Computed values

tetragonal AgCs₅O₂Te in P4/mmm by PBE0 => calculated band gap 2.92 eV
trigonal O₉Sr₃Ta₂Ti in P3̄m1 by DFT (r2SCAN) => density of states within about 0.4 eV of the Fermi level 0.230 states/eV per atom, shear modulus (Hill average) 100.4 GPa, Young's modulus (Hill average) 255.7 GPa, elastic constant C11 314.7 GPa, elastic constant C12 115.4 GPa, elastic constant C13 133.9 GPa
trigonal BaCuIO₆ in P312 by DFT (PBEsol) => calculated band gap 0.00 eV
orthorhombic HfNO₂Y in I2₁2₁2₁ by DFT (PBEsol) (remark: without LO-TO splitting) => top optical phonon 851 cm⁻¹
trigonal MoNbS₆W in P3m1 by HSEsol+SOC => density of states within about 0.2 eV of the Fermi level 0.228 states/eV per atom
tetragonal FeGaPt₂ in I4/mmm, -1% uniaxial strain parallel to [001] by DFT (PBEsol) => orbital moment of the most magnetic element 0.016 μB, energy relative to the unstrained cell 0.813 meV/atom, uniaxial stress, positive in tension -1.735 GPa
tetragonal AsGa₅Sb₄ in I4̄ by LAK => volume 29.2 Å³ per atom
Lu2IrCo in P4/mmm, at 10 GPa by DFT (r2SCAN) => change in volume -6.639 %
trigonal H₂SSr₂ in P3̄m1, +6.75% [11̄00]/[0001] shear strain by sX-LDA => calculated smallest direct gap 3.414 eV, median energy of the optical transitions 7.196 eV
rhombohedral MnMoO₆Sc₂ in R3 by BEEF-vdW => density of states within about 0.2 eV of the Fermi level 0.387 states/eV per atom, spin polarisation near the Fermi level 99.99 %, largest spin moment on one atom 4.313 μB
BaSrPt2Pb6 in Amm2 by TM (remark: doubtful: it includes the strain energy of another functional's geometry) => energy of formation -0.37 eV per atom
orthorhombic C₄GeSi₅ in Imm2, +2% uniaxial strain parallel to [100] by DFT (r2SCAN) => lattice constant a 3.222 Å, lattice constant b 16.41 Å, lattice constant c 4.569 Å, density 3.589 g/cm³, mean distance to the nearest neighbour 1.946 Å, shortest distance from C to its first shell of neighbours 1.891 Å